Simulation summary

r²SCAN+rVV10 run on bare W(110), reaction MoCl5 → MoCl4* + Cl* at a full inhibitor layer of tris(dimethylamino)(methyl)silane (bound by SiMe(NMe2)3 → SiC5H15N2* + C2H6N*; 1.3 per nm²), less one molecule per cell,, 1.48 nm² cell (remark: not checked against measurements; other bonds change too) finished: ΔE, separated reactants → adsorbed products = -7.21 eV
rev-vdW-DF2 run on bond scission of adsorbed SiHN(CH3)2 that gives N(CH3)2* and SiH* on Si-terminated C54-type TiSi2(111) (remark: not checked against measurements) finished: energy of reaction with all species adsorbed separately = 0.00 eV
r²SCAN+rVV10//rev-vdW-DF2 run on SiH transfer from adsorbed cyclo[CH(SiH)CHCHCHCH] to the Si-terminated (10-11) surface of hexagonal MoSi2 to leave adsorbed Cp (remark: not checked against measurements) finished: energy of reaction with all species adsorbed separately = 0.37 eV
optB88-vdW//rev-vdW-DF2 run on reaction Mo(PhEt)* → Mo* + PhEt* on Mo(111), PhEt: ethylbenzene (remark: this method puts whole depositions too far uphill) finished: energy of reaction with all species adsorbed separately = 0.58 eV
rev-vdW-DF2 run on reaction Pt(MeCp)(CH3)3* → Pt(MeCp)(CH2)(CH3)2* + H* on Pt(111) (remark: this method puts whole depositions too far uphill) finished: energy of reaction with all species adsorbed separately = -1.52 eV
HSE06-D3(BJ)//r²SCAN+rVV10 run on otherwise H-covered germanium(001)-2×1, strained by +1.5% in-plane, reaction Cl* + H* → HCl(g) (recombinative desorption) at the two atoms of one dimer (Ge-Cl and Ge-H), cell cross-section 2.64 nm² parallel to the surface (remark: not checked against measurements) finished: energy of reaction to the separated products = 2.08 eV
r²SCAN+rVV10//rev-vdW-DF2 run on reaction Ir(CH3C(O)CHC(CH2)O)(acac)2* → Ir(acac)2* + CH3C(O)CHC(CH2)O* on Si-terminated IrSi(011) (axes b < a < c), acac: acetylacetonate (remark: this method puts whole depositions too far uphill) finished: energy of reaction with all species adsorbed separately = -2.41 eV
RPBE//rev-vdW-DF2 run on elementary step CF3C(O)CHC(CF)O* + * → CC(O)CHC(CF3)O* + F* on Ru(0001) (remark: not checked against measurements) finished: energy of reaction with all species adsorbed separately = -0.73 eV
r²SCAN+rVV10//rev-vdW-DF2 run on the reaction CH2N* → HCN* + H* on N-terminated ε-TaN(10-11) (remark: not checked against measurements) finished: energy of reaction with all species adsorbed separately = -0.77 eV
rev-vdW-DF2 run on the reaction cyclo[CH(SiI2)CHCHCHCH]* → (Cp)* + SiI2* on Ni/Si-terminated NiSi(111) (remark: not checked against measurements; the surface itself rearranges; a bond is so stretched that an adsorbate may be little more than its pieces) finished: energy of reaction with all species adsorbed separately = -0.35 eV
r²SCAN+rVV10//rev-vdW-DF2 run on Si3H8* -> SiH3SiHSiH3* + H* on RhSi(011) with the MnP structure, Si-terminated, in the b < a < c setting (remark: not checked against measurements; an adsorbate has partly split) finished: energy of reaction with all species adsorbed separately = -1.27 eV
rev-vdW-DF2 run on aluminum–ligand bond scission Al(CH3CH(CH2)CH3)Cl2* → AlCl2* + CH3CH(CH2)CH3* on Al/Co-terminated CoAl(110) (remark: this method puts whole depositions too far uphill) finished: energy of reaction with all species adsorbed separately = -0.21 eV